rev-vdW-DF2 gives the surface reaction CCHCH₂CC(ads) + O(ads) → CCHCHCC(ads) + OH(ads) on Ru(0001) a C–H distance in the transition state, breaking bond of 1.40 Å, a H-O separation at the saddle point for the nascent bond of 1.28 Å, a magnitude of the TS imaginary frequency with the slab atoms held fixed of 1443 cm^-1, a Bader charge on the adsorbate in the transition state (net) of -1.69 e and a zero-point energy correction to the forward activation energy of -0.16 eV.